ZrBrCl [R3m] by BEEF-vdW -> calculated smallest direct gap 1.429 eV
BiRb3, (110) slab, thickness ≈ 10 Å by DFT-HSE06 (remark: doubtful) -> calculated smallest direct gap 0.283 eV
In2Sb4Te9 [Cm] by sX-LDA -> calculated smallest direct gap 0.612 eV
HgCu2SiSSe3 [Cm] by DFT-HSE06 -> calculated smallest direct gap 1.139 eV
Sr2OTe [Cmcm] by HISS -> calculated smallest direct gap 2.640 eV
Li4OBr2 [I4/mmm] by DFT-HSE06 -> calculated smallest direct gap 6.177 eV
LuLiTe2 [P-3m1] by HSEsol -> calculated smallest direct gap 2.661 eV
ordered Cs0.4Li0.6At [C2/m] by WC -> calculated smallest direct gap 2.760 eV
InAgSTe [Cc] by HSE12 -> calculated smallest direct gap 1.452 eV
ordered Ga0.2Al0.8As0.4Sb0.6 [I-4m2] by HISS -> calculated smallest direct gap 1.842 eV, hole mass (harmonic mean over directions) 0.224 m_e
NaAgIn2Te4 [I-42m], (100) surface, 6.4 Å film by DFT-HSE06 -> calculated smallest direct gap 1.639 eV
CuScSe2 [C2/m] by DFT-HSE06 -> calculated smallest direct gap 1.673 eV